Calculated properties

[TASK] interstitial O near the a-HfO₂/a-In₃GaZn₂O₈ interface, within the a-In₃GaZn₂O₈ film, 4.3 Å away from interface no. 2, (2 In, 2 Zn)-coordinated at net charge +2, (3 In, 1 Zn)-coordinated at net charge -2 (remark: one site in one model; shallow levels aren't counted; includes a wider rearrangement of the stack; the defect moves or rebonds away from this site; its depth differs with its charge): stable charge with the Fermi level at the VBM of amorphous In3GaZn2O8 = 2 e, stable charge with the Fermi level at the CBM of amorphous In3GaZn2O8 = -2 e